{"compound": "the gas-phase reaction ZrCl3(NiPr2) → ZrHCl3 + iPrN=CMe2", "method": "PBE0-D3(BJ)", "remark": "not checked against measurements", "reaction enthalpy at 298 K [kJ/mol]": 226.2, "reaction entropy at 298 K and 1 bar [J/(mol K)]": 197}
{"compound": "gas-phase reaction Hf(OiPr)4 + NH3 → Hf(NH2)(OiPr)3 + iPrOH", "method": "ωB97M-V//PBE0-D3(BJ)", "remark": "not checked against measurements", "reaction enthalpy at 298 K [kJ/mol]": 73.5, "Gibbs energy of reaction at 298 K and 1 bar [kJ/mol]": 64, "Gibbs energy of reaction at 500 K and 1 bar [kJ/mol]": 54, "Gibbs energy of reaction at 700 K and 1 bar [kJ/mol]": 44}
{"compound": "gas-phase reaction SnCl2 + HF → SnFCl + HCl", "method": "r²SCAN-D4//PBE0-D3(BJ)", "remark": "not checked against measurements", "reaction enthalpy at 298 K [kJ/mol]": 17.6}
{"compound": "gas-phase oxidative addition IrCp + SiH2Cl2 → Ir(SiH2Cl)CpCl", "method": "r²SCAN-D4//ωB97X-D3(BJ)", "remark": "the same calculation in ωB97M-V missed its lab check on transition metals' reaction enthalpies; strong spin-orbit coupling is left out", "reaction enthalpy at 298 K [kJ/mol]": -321.6}